First-principles data

RuCp2 adsorbed on a free sheet of graphene, molecular adsorption, coverage 0.77 nm⁻²
functional: r²SCAN+rVV10
shortest nonbonded H···C distance between adsorbate H and surface C: 2.79 angstrom